AgFeGeO4 (space group P6_222) | PBE+U | largest spin moment on one atom: 4.250 μB
HfVP (space group Pnma) | PBE | largest spin moment on one atom: 0.000 μB
GdInN2 (space group R-3m), (0001) plane strained biaxially by +1% | r2SCAN | largest spin moment on one atom: 6.752 μB
BaBi2Ni2O7 (space group R32) | PBE+U | largest spin moment on one atom: 2.040 μB
Bi2FeAlO6 (space group R3) | WC | largest spin moment on one atom: 3.710 μB
NbTi3O8 (space group C2/m), -2.4% biaxial strain in the (001) plane | PBE | largest spin moment on one atom: 0.000 μB | energy relative to the unstrained cell: 11.78 meV/atom | mean in-plane stress, positive in tension: -7.022 GPa
L21 CrFe2Al | PBE | largest spin moment on one atom: 0.928 μB
NiTiO3 (space group R3c) | WC | largest spin moment on one atom: 1.406 μB [measured: NiTiO3 (trigonal, R-3): ordered moment 2.2 μB (for Ni, 4.2 K)]